Computed values

Formula  Functional  Remark  Result
film of hexagonal Pd2Si(0001) on orthorhombic CaSc2O4(100)  r²SCAN+rVV10  this method failed a lab check: work of separation  work of separation (WoS) 1.10 J m-2
CuZn(110)/wurtzite-type AlN(11−20) stack  r²SCAN+rVV10  this method failed its lab check  interfacial cleavage energy 1.56 J m-2; adhesion energy Wad (capped at twice the metal's surface energy) 1.56 J m-2; wetting angle 92 deg
film of cubic LaS(100) on orthorhombic SrSi6N8(100)  r²SCAN+rVV10  -  shortest interatomic distance across the interface 2.26 angstrom; interfacial dipole shift -2.58 eV
RuO2/AlP(001) Schottky contact  r²SCAN with HSE06 band edges  this method failed a lab check: a barrier's change between two contacts on one III–V crystal; this method failed a lab check: a barrier's change between two nitrides or other such compounds on Si or Ge  electron injection barrier 1.17 eV; hole injection barrier 1.09 eV
orthorhombic Au2O3(010)/tetragonal InPS4(100) heterostructure  r²SCAN+rVV10 with HSE06 band edges  -  ΔEv (Au2O3 relative to InPS4) -0.16 eV; ΔEc (Au2O3 relative to InPS4) -1.12 eV
Fm-3m CaF2(111) on P-31m CaSb2O6(11-20)  r²SCAN+rVV10  -  work of separation (WoS) 1.27 J m-2; shortest interatomic distance across the interface 2.00 angstrom; interfacial dipole shift -1.52 eV
P-62m CaP(10-10) on C2/c LaNbO4(010)  r²SCAN+rVV10  -  work of separation (WoS) 1.08 J m-2; shortest interatomic distance across the interface 2.22 angstrom; interfacial dipole shift -0.57 eV
Nb(110) on MoB(110) (α-MoB structure)  r²SCAN+rVV10  -  interlayer distance at the interface 1.71 angstrom
cubic Cu3Au(111) contact on monoclinic CuNbO3(021)  r²SCAN+rVV10 with HSE06 band edges  this method failed a lab check: a barrier's change between two metals on one substrate  electron injection barrier 0.44 eV; hole injection barrier 1.80 eV
film of orthorhombic SrSn(010) on cubic GaSb(111)A  r²SCAN+rVV10  -  shortest interatomic distance across the interface 2.77 angstrom; interfacial dipole shift -2.45 eV
Ir(001)/pseudobrookite-type Ta3N5(110) stack  r²SCAN+rVV10  this method failed its lab check  interfacial cleavage energy 2.43 J m-2; adhesion energy Wad (capped at twice the metal's surface energy) 2.43 J m-2; wetting angle 108 deg
pyrite-type RuTe2(110)/cubic GaP(110) heterostructure  r²SCAN+rVV10 with HSE06 band edges  -  ΔEv (RuTe2 relative to GaP) -0.38 eV; ΔEc (RuTe2 relative to GaP) -1.89 eV